O2 adsorbed on bare NiSi(010), in the setting Pnma, whose b is the shortest axis, coverage 0.89 per nm², reacted: split into 2 × O (on Si), 1 O-O bond opened | r2SCAN+rVV10 (remark: not checked against measurements; the thin slab distorts; the surface is metastable, as it has a lower form; other products may be lower) | reactive chemisorption energy, gas-phase reference (negative = exothermic): -7.51 eV
HCOOH adsorbed on bare α-Al2O3(0001), coverage 0.73 per nm², reacted: split into CHO2 (on Al) and H (on O), 1 O-H bond opened | HSE06-D3//r2SCAN+rVV10 (remark: other products may be lower) | reactive chemisorption energy, gas-phase reference (negative = exothermic): -2.41 eV
atomic O adsorbed on Ge(100)-(2×1), with one H on each dimer atom, coverage 0.78 per nm², reacted: OH (with H from the surface, on Ge) | RPBE-D3//r2SCAN+rVV10 (remark: not checked against measurements; other products may be lower) | reactive chemisorption energy, gas-phase reference (negative = exothermic): -5.23 eV
Hf(OiPr)4 adsorbed on amorphous SiO2 with 4.1 Si-CH3 per nm², coverage 0.34 per nm², reacted: split into HfC9H21O3 (on O) and C3H7O (on Si), 1 Hf-O bond opened | ωB97M-V//r2SCAN+rVV10 (remark: not checked against measurements; one small patch, and a learned potential made the glass; counts from the monomer, though the vapour can be largely dimers; other products may be lower) | reactive chemisorption energy, gas-phase reference (negative = exothermic): -1.65 eV
W(CO)6 adsorbed on Mo(110)-(2×1)-O with 0.5 ML O in threefold hollows, coverage 0.89 per nm², reacted: split into WC5O5 (on Mo and O) and CO (on Mo), 1 W-C bond opened | vdW-DF2 (remark: not checked against measurements; other products may be lower) | reactive chemisorption energy, gas-phase reference (negative = exothermic): -0.49 eV
ZnMe2 adsorbed on Si(100)-(2×1), with one Cl on each dimer atom, coverage 0.85 per nm², reacted: split into ZnCH3Cl (with Cl from the surface, unbound) and CH3 (on Si), 1 Zn-C bond opened | HSE06-D3//r2SCAN+rVV10 (remark: not checked against measurements; other products may be lower) | reactive chemisorption energy, gas-phase reference (negative = exothermic): -1.18 eV
CF2 on hydroxylated m-HfO2(-111) (2.3 terminal OH, 2.3 bridging OH, 2.3 H2O per nm²), coverage 0.76 per nm², reacted: split into CF (on O) and F (on Hf), 1 C-F bond opened | r2SCAN+rVV10 (remark: not checked against measurements; other products may be lower) | reactive chemisorption energy, gas-phase reference (negative = exothermic): -2.27 eV
adsorbed H2O2 on bare amorphous InGaZnO4, coverage 0.86 per nm², reacted: split into O2H (on Zn) and H (on O), 1 O-H bond opened | ωB97M-V//r2SCAN+rVV10 (remark: not checked against measurements; one small patch, and a learned potential made the glass; other products may be lower) | reactive chemisorption energy, gas-phase reference (negative = exothermic): -1.72 eV
clean (0001) surface of titanium with adsorbed N,N-dimethyltrimethylsilylamine, coverage 0.84 per nm², reacted: split into SiC5H14N (on Ti) and H (on Ti), 1 C-H bond opened | vdW-DF2 (remark: the same calculation in r2SCAN+rVV10 missed its lab check; other products may be lower) | reactive chemisorption energy, gas-phase reference (negative = exothermic): -2.01 eV
N adatom on GaN(0001) with 3/4 of the top-layer Ga atoms capped by OH and 1/4 by H2O, coverage 0.95 per nm², reacted: NOH2 (with H2O from the surface, on Ga) | r2SCAN+rVV10 (remark: not checked against measurements; the slab has an unscreened polarization field; the surface is metastable, as it has a lower form; other products may be lower) | reactive chemisorption energy, gas-phase reference (negative = exothermic): -2.18 eV
CF2 adsorbed on bare θ-TaN(0001), ending in Ta, coverage 1.12 per nm², reacted: split into CF (on Ta) and F (on Ta), 1 C-F bond opened | rev-vdW-DF2 (remark: the same calculation in r2SCAN+rVV10 missed its lab check; the surface is metastable, as it has a lower form; other products may be lower) | reactive chemisorption energy, gas-phase reference (negative = exothermic): -6.07 eV
SnI4 adsorbate on the clean (111) surface of copper, coverage 1.14 per nm², reacted: split into SnI2 (on Cu) and 2 × I (on Cu), 2 I-Sn bonds opened | r2SCAN+rVV10 (remark: this method missed its lab check) | reactive chemisorption energy, gas-phase reference (negative = exothermic): -5.41 eV